DFT results

r2SCAN+D3(BJ) run on NiV2Se6 (space group C2/m), Ti-for-vanadium substitution (Ti_V), 1/6 substitution finished: N(E) within ~0.4 eV of EF = 0.320 states/eV per atom
rVV10 run on Pt3SSe2Te3 (space group Cm) finished: N(E) within ~0.4 eV of EF = 0.344 states/eV per atom
r2SCAN run on Pd4GeSe8 (space group R-3m), neutral H interstitial, 26-atom cell finished: N(E) within ~0.4 eV of EF = 0.410 states/eV per atom
BEEF-vdW run on Mn2FeAl (space group F-43m), neutral Mn-on-Fe antisite, 32-atom cell finished: N(E) within ~0.4 eV of EF = 1.227 states/eV per atom, DOS spin polarization near EF = 16.10 %
r2SCAN+rVV10 run on Ca10PbSb5 (space group Amm2), well-separated dopants finished: N(E) within ~0.4 eV of EF = 0.250 states/eV per atom
PBEsol run on Zr4CuGa (space group I422), neutral Zr on the Ga site (Zr_Ga), 24-atom supercell finished: N(E) within ~0.4 eV of EF = 1.000 states/eV per atom
PBEsol run on Mg2YAg (space group Cmcm), neutral interstitial B (B_i), 32-atom supercell finished: N(E) within ~0.4 eV of EF = 0.609 states/eV per atom
HSE06+D3(BJ) run on Hf2ZrTaS8 (space group Cm), N-for-S substitution (N_S) (site 6 of 8), 1/16 substitution finished: N(E) within ~0.4 eV of EF = 0.161 states/eV per atom
r2SCAN+rVV10 run on Ge2Se3 (space group C2/m) finished: N(E) within ~0.4 eV of EF = 0.422 states/eV per atom
HSE06 run on AgS2 (space group Pa-3), neutral vacant S site (Va_S), 24-atom supercell finished: N(E) within ~0.4 eV of EF = 0.378 states/eV per atom
LDA run on Pt13Ag3 (space group P-6m2) finished: N(E) within ~0.4 eV of EF = 1.093 states/eV per atom
N12 run on TiIrP (space group Pnma), neutral P-on-Ti antisite, 24-atom cell finished: N(E) within ~0.4 eV of EF = 0.452 states/eV per atom
r2SCAN+SOC run on ScZr3Zn8 (space group P3m1), Hf-for-Zr substitution (Hf_Zr) (next to 12 Zn and 4 Zr), 1/9 substitution finished: N(E) within ~0.4 eV of EF = 0.862 states/eV per atom
r2SCAN run on Ni2AlO4 (space group I41/amd), Zn substituting for Al, 1 in 4 finished: N(E) within ~0.4 eV of EF = 0.385 states/eV per atom, DOS spin polarization near EF = 96.32 %, M_tot per cell = 11 μB, highest spin moment of any atom = 1.306 μB
r2SCAN run on Hf4NiSi (space group I422), neutral Hf vacancy, 24-atom cell finished: N(E) within ~0.4 eV of EF = 0.971 states/eV per atom
r2SCAN+D3(BJ)-ATM run on Au3Cu4InSn8 (space group P3m1), neutral vacant Cu site (Va_Cu) (site 2 of 4), 48-atom supercell finished: N(E) within ~0.4 eV of EF = 0.397 states/eV per atom
HSE12 run on Hf2FeIn (space group P4/mmm) finished: N(E) within ~0.4 eV of EF = 0.424 states/eV per atom
PBEsol run on HfTiMoCo (space group F-43m) finished: N(E) within ~0.4 eV of EF = 0.928 states/eV per atom
PBEsol run on Ca4FePtO8 (space group Cmmm) finished: N(E) within ~0.4 eV of EF = 0.282 states/eV per atom, DOS spin polarization near EF = -43.77 %, highest spin moment of any atom = 2.896 μB
rev-vdW-DF2 run on B1 ZrN finished: N(E) within ~0.4 eV of EF = 0.316 states/eV per atom
PBEsol run on CaAg2TeSe4 (space group Imma), neutral Ag vacancy (site 1 of 2), 32-atom cell finished: N(E) within ~0.4 eV of EF = 0.447 states/eV per atom
r2SCAN+SOC run on PdNi3GeSi3 (space group Pm), neutral vacant Ge site (Va_Ge), 32-atom supercell finished: N(E) within ~0.4 eV of EF = 0.289 states/eV per atom
HSE06 run on Sr2ZnGa3Al4 (space group P-4m2), Cd-for-Ga substitution (Cd_Ga) (4-fold site), 1/12 substitution finished: N(E) within ~0.4 eV of EF = 0.210 states/eV per atom
r2SCAN run on tetragonal Pt3Al (space group P4/mbm), Rh-for-Pt substitution (Rh_Pt) (site 3 of 3), 1/24 substitution finished: N(E) within ~0.4 eV of EF = 0.543 states/eV per atom
r2SCAN run on Zr3NbAl2C2 (space group P3m1), neutral Nb on the Zr site (Nb_Zr) (site 1 of 3), 32-atom supercell finished: N(E) within ~0.4 eV of EF = 0.364 states/eV per atom
PBEsol run on MnPt3O6 (space group Cmmm), neutral O vacancy (4-fold site), 30-atom cell (remark: not the ground state) finished: N(E) within ~0.4 eV of EF = 0.204 states/eV per atom, DOS spin polarization near EF = 31.81 %, M_tot per cell = 13.06 μB, highest spin moment of any atom = 4.057 μB
MS-PBEl run on L12 MnNi3, Ir-for-Ni substitution (Ir_Ni), 1/24 substitution finished: N(E) within ~0.4 eV of EF = 0.722 states/eV per atom, DOS spin polarization near EF = 1.40 %, M_tot per cell = 42.67 μB, highest spin moment of any atom = 3.557 μB
MGGAC run on PtNi5Al6 (space group Cmmm) finished: N(E) within ~0.4 eV of EF = 0.416 states/eV per atom
r2SCAN run on TiNi4Cu (space group F-43m) finished: N(E) within ~0.4 eV of EF = 0.688 states/eV per atom
PBEsol run on MgRh2In (space group Fm-3m), Ag-for-Rh substitution (Ag_Rh), 1/16 substitution finished: N(E) within ~0.4 eV of EF = 0.302 states/eV per atom
LDA run on B2 RuAl (space group Pm-3m), vanadium-for-Ru substitution, 1/16 substitution finished: N(E) within ~0.4 eV of EF = 0.669 states/eV per atom
PBEsol run on Zr2CoNiSb2 (space group I-42d) finished: N(E) within ~0.4 eV of EF = 0.474 states/eV per atom